Relaxed structures from a DFT study of interstitial O near the interface of amorphous HfO2 on amorphous In3GaZn2O8

They can include metastable forms and reference structures, such as a clean host or a free molecule. Learned potentials proposed many of the starting structures, and made any amorphous part.

A periodic cell (Ga20Hf80In60O321Zn40, charge -2), relaxed in HSE06:
521
Lattice="11 11 0 -11 11 0 0 0 26.6804" pbc="T T T"
O 5.184 14.393 0.047
O -3.097 11.883 0.053
O 7.978 12.198 0.057
In 1.638 20.279 0.217
In 1.827 9.134 0.266
O 4.335 16.902 0.325
O 4.342 5.628 0.363
O -6.026 11.07 0.578
O 3.977 11.189 0.645
Ga 0.871 4.029 0.725
O 3.614 8.213 0.725
O -7.58 8.359 0.697
Ga 0.798 15.167 0.768
O -0.451 5.354 0.922
In -1.422 12.939 0.934
O -0.556 16.536 0.932
In -1.283 1.786 1.007
O 6.612 9.763 1.035
O 0.183 18.883 1
O 0.501 7.745 1.139
Zn -5.915 12.914 1.144
Zn 4.717 12.878 1.138
O -3.946 5.405 1.422
O -4.019 16.371 1.443
Zn -4.029 7.503 1.463
Zn 6.823 7.521 1.473
O -3.483 9.607 1.476
O -2.05 7.355 1.599
In -1.3 9.419 1.774
O 0.819 10.214 1.84
Zn 7.141 11.491 1.827
In -1.247 20.387 1.845
O 0.596 2.552 1.91
O -10.244 10.27 1.922
In -9.014 11.96 1.893
O 1.909 16.163 1.942
O 1.963 5.005 1.968
In -6.184 9.556 1.962
In 4.714 9.636 2.036
O 0.545 13.719 1.979
Zn 5.755 15.122 2.018
In 3.699 6.474 2.12
In 3.607 17.615 2.099
Zn -3.744 11.417 2.18
O -2.372 18.597 2.23
In -2.108 5.244 2.348
In -2.161 16.341 2.33
Ga 0.612 17.534 2.283
Ga 0.751 6.386 2.398
O 9.083 11.292 2.448
In 1.71 12.011 2.427
O 6.281 13.255 2.425
O -1.702 11.435 2.478
O -7.417 13.186 2.465
O -4.556 13.312 2.529
Zn -5.018 15.169 2.53
O 3.409 13.206 2.623
O -5.646 7.682 2.747
O -1.868 3.169 2.801
O 5.324 7.667 2.804
O -1.9 14.264 2.752
O -7.861 10.455 2.986
O 1.994 18.459 3.137
O 3.058 10.422 3.21
Zn 3.014 3.822 3.316
O 2.139 7.28 3.28
Zn 2.994 14.955 3.31
O 4.618 16.077 3.313
O 4.604 5.03 3.508
O -5.186 10.744 3.512
O 5.763 10.771 3.538
O -0.501 16.916 3.641
O -0.489 5.919 3.662
In 1.54 20.33 3.747
In 1.529 9.141 3.757
O -0.693 9.112 3.883
Zn -6.737 11.882 3.865
Zn 4.269 11.933 3.93
Zn 7.563 13.372 3.875
In -0.04 3.375 4.025
Zn -3.236 13.426 3.976
In -0.057 14.589 3.979
O -0.666 20.17 3.966
O -3.08 5.647 4.246
O 0.587 1.313 4.339
O 0.646 12.337 4.314
O -3.154 16.613 4.262
In -1.068 11.139 4.521
In 9.865 11.162 4.515
In -1.881 18.454 4.513
In -5.228 6.545 4.585
In -1.772 7.388 4.627
In 5.727 6.597 4.701
O 1.82 3.989 4.785
O -3.731 8.104 4.813
O 1.817 15.047 4.801
O 7.187 8.103 5.006
O -2.991 11.681 4.957
O 7.954 11.71 4.961
In -4.377 9.937 5.29
In 6.574 9.981 5.304
O -7.562 12.315 5.506
O 3.453 12.376 5.578
O 7.023 14.102 5.65
O 3.788 17.917 5.615
O -1.212 3.696 5.677
O 3.805 6.896 5.729
O -3.951 14.082 5.693
O -1.226 14.677 5.659
Ga -2.923 4.64 5.835
O 1.801 9.199 5.808
O -9.163 9.317 5.791
Ga -2.943 15.658 5.865
In 2.579 5.25 6.243
O -4.716 5.524 6.319
O -6.273 9.71 6.301
In -9.512 12.095 6.255
In 1.509 12.169 6.275
In 2.58 16.299 6.255
O 4.694 9.725 6.354
O -4.726 16.485 6.374
O -1.146 7.909 6.529
Ga -7.655 8.463 6.514
O -0.344 11.038 6.519
O 10.596 11.014 6.531
O -1.153 18.859 6.462
Ga 3.336 8.457 6.571
Ga -6.771 11.396 6.905
In 7.597 12.449 6.942
Zn -5.517 14.585 6.878
Zn 5.481 14.6 6.853
Zn 0.223 20.136 6.918
Zn 0.263 9.153 6.987
Ga 4.226 11.412 6.962
In -3.399 12.417 6.956
O -3.586 10.349 7.192
O 7.391 10.386 7.205
O -5.459 12.557 7.4
O 5.543 12.587 7.421
O 3.801 4.224 7.511
O -2.239 5.29 7.465
O 0.995 5.505 7.503
O 3.823 15.277 7.5
O -2.236 16.273 7.488
O 0.996 16.504 7.516
In -0.447 3.957 7.675
In -0.454 14.968 7.673
O 0.824 2.227 7.92
Ga -1.876 7.021 7.923
O -8.286 11.273 7.913
O 2.691 11.285 7.942
O 0.825 13.255 7.943
Ga -1.877 18.027 7.888
O -1.947 2.299 8.078
Zn -4.636 6.035 8.148
O -1.938 13.286 8.076
Zn -4.632 17.031 8.181
O 2.844 8.087 8.313
O 2.847 19.074 8.252
In -0.711 11.567 8.572
In 10.274 11.552 8.561
O -3.482 7.543 8.73
O 7.526 7.545 8.728
O -4.683 15.052 8.823
O 6.324 15.076 8.802
O 0.448 20.721 8.83
O 0.451 9.749 8.867
Zn 1.46 6.71 8.991
Zn 1.46 17.716 8.995
In -3.989 9.645 9.076
In 7.008 9.644 9.07
O -0.622 7.007 9.279
Zn -8.88 12.903 9.347
O -0.63 18.004 9.261
Zn -5.589 12.299 9.411
Zn 5.418 12.323 9.431
Zn 2.114 12.919 9.38
In 4.298 4.44 9.549
In -8.413 9.756 9.507
In 2.594 9.776 9.544
In 4.303 15.455 9.54
O -5.998 10.368 9.572
O 4.998 10.394 9.579
O -1.984 10.025 9.732
O 9.014 10.027 9.73
O -3.722 12.235 9.727
In -2.993 3.347 9.752
O -0.976 4.217 9.79
O -5.733 6.401 9.827
O 5.27 6.39 9.834
O 7.277 12.26 9.752
In -2.99 14.34 9.752
O -0.973 15.208 9.797
O -7.026 13.429 9.886
O 3.971 13.449 9.899
O 2.655 5.636 10.245
Ga -0.524 19.775 10.235
Ga -0.524 8.781 10.257
O 2.659 16.636 10.254
O -0.587 1.175 10.512
O -0.589 12.177 10.529
O 1.292 8.012 10.705
O -8.698 11.413 10.729
O 1.298 19.007 10.689
Ga -1.213 5.883 10.771
O 2.301 11.43 10.764
Ga -1.209 16.884 10.762
In -4.002 7.034 10.971
In 7.002 7.037 10.983
In 3.777 7.161 11.118
O 6.623 9.05 11.139
In 3.783 18.155 11.137
O 1.642 2.937 11.169
O -3.002 5.246 11.165
O -4.369 9.048 11.15
In -2.496 11.559 11.25
O 1.637 13.945 11.193
O -2.996 16.248 11.162
O -1.854 7.639 11.33
In 8.514 11.563 11.252
O -1.846 18.641 11.319
O -7.449 9.118 11.535
O 3.559 9.123 11.533
Ga -5.852 10.102 11.536
Ga 5.151 10.112 11.539
In -0.393 3.005 11.578
In -0.4 14.009 11.593
O -2.485 2.689 11.774
Zn -10.253 11.358 11.835
O -2.494 13.684 11.771
Zn 0.739 11.363 11.86
In -7.439 12.891 11.913
In 3.554 12.907 11.934
In 2.031 4.754 12.092
O -0.216 9.666 12.083
O -6.954 15.042 12.1
O 4.038 15.048 12.125
In 2.026 15.765 12.108
O -0.205 20.661 12.07
O -0.132 5.211 12.152
O -5.581 11.854 12.217
O 5.413 11.868 12.226
O -0.132 16.216 12.161
O 5.4 6.733 12.54
O -5.585 6.727 12.55
In 1.317 8.3 12.77
In 1.323 19.303 12.765
Zn -2.956 4.189 12.911
Zn -2.946 15.201 12.905
O -2.937 10.678 13.029
O 8.05 10.668 13.018
O -0.171 1.492 13.149
O 2.592 6.562 13.145
In -1.878 8.771 13.091
In -1.879 19.776 13.077
O -0.166 12.502 13.171
O 2.602 17.578 13.153
Ga 4.97 5.078 13.266
Ga 4.973 16.078 13.283
O -8.372 11.986 13.551
O 2.633 12.005 13.582
O -5.789 9.827 13.655
O 5.209 9.84 13.667
O -4.603 15.086 13.789
O 6.394 15.085 13.814
O 1.228 3.895 13.918
O -0.299 7.463 13.85
O -0.297 18.478 13.851
Zn -5.122 8.024 13.992
Zn 5.87 8.03 13.981
O 1.235 14.919 13.957
O -3.259 7.75 14.142
O -3.27 18.708 14.078
Hf -4.619 11.378 14.218
Hf 6.356 11.409 14.211
Zn -7.609 10.351 14.32
Zn 3.378 10.358 14.341
O -1.795 4.56 14.416
Hf -0.028 5.546 14.351
O -1.792 15.578 14.416
Hf -0.02 16.571 14.375
O -8.753 8.755 14.631
O 2.255 8.759 14.6
Hf 1.206 2.006 14.678
Zn -1.188 11.71 14.719
Zn 9.801 11.727 14.697
Hf 1.205 13.02 14.703
O 4.33 5.285 15.003
O 4.325 16.297 15.017
O -5.753 12.902 15.087
O 5.22 12.925 15.11
Hf 3.119 6.985 15.317
O -10.491 10.941 15.368
O 0.516 10.933 15.399
O -2.898 11.417 15.412
O 8.08 11.468 15.368
Hf 3.146 17.999 15.35
Zn -2.69 6.735 15.618
Zn -2.704 17.699 15.562
O -0.534 2.43 15.665
O -6.086 7.963 15.691
O 4.886 7.958 15.67
O -0.542 13.425 15.675
O 1.493 5.851 15.778
Hf -5.152 14.883 15.765
Hf 5.837 14.902 15.796
O 1.494 16.916 15.812
O -0.975 5.938 16.238
O -5.127 10.724 16.163
O 5.873 10.764 16.182
O -8.513 13.371 16.209
O -0.982 16.94 16.248
O -7.863 10.708 16.27
O 3.143 10.699 16.303
O 2.477 13.363 16.252
Hf -1.723 3.853 16.447
O -4.034 5.454 16.409
O -3.485 13.794 16.384
O 7.498 13.811 16.394
Hf -1.72 14.858 16.447
O -4.026 16.431 16.39
Hf -9.613 9.724 16.657
Hf 1.39 9.729 16.712
Hf -6.626 12.187 16.833
Hf 4.356 12.209 16.861
O 7.65 7.926 17.036
O -3.315 7.926 17.124
O 2.408 7.804 17.162
Hf -5.151 8.924 17.223
Hf 5.818 8.916 17.194
O 2.502 18.829 17.243
Hf -3.165 11.916 17.338
Hf 7.805 11.912 17.304
O -6.306 14.374 17.325
O -0.185 19.289 17.341
O -0.202 8.276 17.421
O 4.681 14.388 17.359
O 0.159 4.114 17.597
Hf 0.673 6.402 17.606
O 9.494 10.694 17.626
O 0.172 15.118 17.594
O -1.494 10.677 17.731
Hf 0.665 17.42 17.65
Hf 2.045 3.31 17.892
Hf 2.047 14.319 17.933
O -1.736 2.087 18.229
O -2.332 4.668 18.227
O -2.337 15.655 18.224
O -5.02 12.248 18.289
O 5.977 12.277 18.345
O -1.713 13.086 18.251
Hf -1.943 19.81 18.308
Hf -3.887 6.024 18.381
O -5.666 7.384 18.444
Hf -1.911 8.803 18.43
O -9.68 10.672 18.439
Hf -3.897 17.018 18.356
O 5.357 7.388 18.452
O -6.466 9.895 18.53
O 4.549 9.883 18.542
O -3.742 10.019 18.548
O 7.245 10.026 18.464
O 1.311 10.707 18.471
O 2.218 5.178 18.678
O -7.602 12.879 18.655
O 3.398 12.888 18.701
O 2.213 16.194 18.711
O 0.928 2.127 19.092
Hf -0.491 0.567 19.198
O 0.925 13.163 19.156
Hf -0.461 11.569 19.268
O -4.955 15.758 19.329
O 5.992 15.813 19.339
Hf -0.917 3.682 19.443
Hf -7.349 8.155 19.404
Hf -5.714 13.95 19.419
Hf -0.918 14.702 19.444
O -0.251 5.916 19.507
Hf 5.271 14 19.491
O -0.299 16.893 19.497
O -2.622 18.196 19.476
O -2.627 7.176 19.555
Hf 3.742 8.169 19.556
O 1.534 18.73 19.725
O 1.649 7.74 19.817
O -0.927 20.494 19.917
Hf 5.938 10.728 20
Hf -8.468 11.653 20.049
O -0.884 9.461 20.068
Hf -5.025 10.682 20.08
Hf 2.547 11.698 20.14
O -4.141 13.332 20.487
Hf 1.609 5.781 20.62
O 6.86 13.475 20.556
Hf 1.548 16.814 20.629
O -1.133 1.944 20.68
O 3.74 6.476 20.652
O -8.261 9.708 20.735
O 2.794 9.774 20.717
O -6.461 11.985 20.699
O -1.142 12.962 20.725
O 3.659 17.58 20.68
O -2.24 4.5 20.759
O 4.573 12.054 20.766
O -2.256 15.495 20.767
O -5.897 9.027 20.904
O 5.165 9.015 20.94
O 0.528 3.99 21.007
O -10.329 11.193 20.953
O 0.697 11.207 21.024
O 0.521 15.042 21.015
O -6.623 14.606 21.13
Hf -1.608 6.341 21.159
O 7.466 10.644 21.207
O 4.34 14.698 21.203
Hf -1.72 17.355 21.18
Hf 0.695 20.102 21.186
Hf 0.872 9.092 21.276
O -3.588 10.574 21.434
O -8.667 12.885 21.689
O 2.341 12.961 21.758
O 0.207 6.994 21.906
O 0.109 18.009 21.868
Hf -3.527 14.437 21.974
O -3.098 18.567 22.034
Hf 0.354 2.111 22.054
Hf -3.471 3.496 22.059
Hf 0.347 13.211 22.08
Hf 4.448 5.389 22.236
O -2.786 7.643 22.152
Hf 4.423 16.504 22.262
O -4.553 5.236 22.408
O -4.539 16.145 22.407
O 2.313 5.576 22.505
O 2.278 16.642 22.532
Hf -7.083 9.144 22.586
Hf 8.122 9.469 22.587
Hf -6.815 13.073 22.631
Hf -2.586 9.566 22.737
Hf 4.172 13.164 22.723
O -0.804 20.528 22.663
O 2.246 8.487 22.84
Hf 4.288 9.068 22.809
O 1.969 19.577 22.81
O -0.559 9.437 22.911
O -2.099 5.341 23.091
O -6.706 11.009 23.119
O -2.142 16.468 23.11
O 4.226 11.054 23.182
O -2.098 2.567 23.314
O 4.898 7.146 23.349
O -6.194 7.406 23.276
O -4.783 13.28 23.257
O 6.195 13.348 23.314
O -2.161 13.703 23.327
O -6.988 14.932 23.592
O 0.531 0.637 23.693
O 6.471 9.115 23.723
O 0.448 11.868 23.666
O 4.081 15.078 23.701
O 0.467 3.201 23.785
Hf -3.655 6.616 23.792
Hf 1.424 6.824 23.812
O 0.398 14.385 23.8
Hf 1.368 17.884 23.791
Hf -3.738 17.637 23.883
O -3.59 8.656 24.271
O -2.262 10.927 24.335
O 8.441 10.881 24.282
Hf -1.222 4.149 24.531
O -7.792 12.753 24.533
O -2.297 19.176 24.501
O 3.171 12.884 24.637
Hf -1.38 15.268 24.605
Hf -0.629 21.217 24.626
Hf -3.45 12.646 24.706
O -7.283 9.23 24.839
Hf -0.185 10.282 24.806
Hf 7.479 12.713 24.801
O -0.01 5.817 24.897
O 4.029 9.077 24.936
O -0.086 16.997 24.853
O -5.203 5.885 25.001
O 2.867 6.189 25.029
O -4.813 11.106 24.98
O -5.258 16.524 24.985
O 2.818 17.341 25.044
Hf 1.169 1.825 25.238
O 0.624 8.304 25.237
Hf 1.088 13.056 25.205
O 0.515 19.569 25.175
Hf -6.823 11.113 25.292
Hf 3.932 11.079 25.261
O 5.998 11.322 25.348
O -3.001 3.596 25.408
O -2.541 6.332 25.498
O 1.86 10.687 25.535
Hf 3.918 4.196 25.564
Hf 4.555 7.191 25.614
Hf -6.486 7.461 25.59
O -2.57 16.87 25.588
Hf 7.231 9.634 25.71
O -2.89 14.311 25.679
Hf 3.83 15.431 25.661
O -0.165 0.513 26.148
O 6.464 7.782 26.113
Hf -3.559 9.86 26.064
Hf -1.126 18.248 26.054
O -0.38 3.084 26.186
O -0.226 11.815 26.229
O -0.38 14.303 26.226
O 2.2 3.416 26.287
Zn -4.083 4.904 26.266
Hf -0.858 7.083 26.343
O -1.52 9.186 26.252
O -5.677 14.01 26.299
O 2.161 14.574 26.315
Zn -4.182 15.607 26.348
O -4.94 8.369 26.546
O 9.191 9.321 26.511
O -8.631 11.302 26.494
